SnSSe (space group P3m1), freestanding sheet, 1L by PBE+D3(BJ) → cleavage energy 0.34 J/m²
ScSbSe2Te (space group R3m), freestanding sheet, 1L by PET-OMat-S+D3(BJ) (machine-learned potential) → cleavage energy 0.50 J/m²